Compound  Symmetry  Functional  Result
YAg$_{6}$Al$_{4}$  P$\bar{6}$m2, hexagonal  DFT (r2SCAN)  K$_{0}$ 97 GPa
CaBi$_{2}$NiO$_{6}$  P2$_{1}$/c, monoclinic  r²SCAN+U  magnetic moment per atom 0.00 Bohr magnetons per atom
Cs$_{3}$Y$_{2}$NpS$_{6}$  C2/m, monoclinic  hybrid DFT (HSE06)  calculated E$_{gap}$ 1.84 eV
Cs$_{2}$VBr$_{4}$Cl$_{2}$  Fmmm, orthorhombic  r²SCAN+U+rVV10  site-resolved magnetic moment (V) 1.01 μ_B
Ni$_{3}$Fe(PO$_{4}$)$_{4}$  Pm, monoclinic  r²SCAN+U  density of states at the Fermi energy 0.12 per eV per atom
UNi$_{2}$B$_{2}$C  I4/mmm, tetragonal  DFT (r2SCAN)  real part of the dielectric function at 633 nm -1.8; optical dielectric constant (imaginary part, 633 nm) 19
Li$_{3}$LaCe$_{2}$S$_{6}$  C2/m, monoclinic  hybrid DFT (HSE06)  calculated E$_{g}$^dir 2.70 eV
ordered Ba$_{0.5}$Ca$_{0.5}$Pd$_{2}$Sn  P$\bar{6}$m2, hexagonal  DFT (r2SCAN)  K$_{0}$ 54 GPa